Crystal; Space group; System; Method; Strain energy (at 1.4% shear strain) [meV/atom]; Strain energy (at 3.5% shear strain) [meV/atom]; Strain energy (at 7% shear strain) [meV/atom]; Strain energy (at 10.5% shear strain) [meV/atom]; Strain energy (at 14% shear strain) [meV/atom]; Strain energy (at 17.5% shear strain) [meV/atom]
indium phosphide InP; No. 216; ordered alloy with C substituting for 1 of 8 P atoms, neutral In8P7C cell of symmetry F-43m, in shear on (111) along [11-2], other stresses relaxed; r2SCAN meta-GGA; 0.3; 2.1; 8.1; 17.7; 30.7; 46.7